## Ca4CrO12V3 (P-1, triclinic)
r²SCAN+U results
E_f: -2.90 eV/atom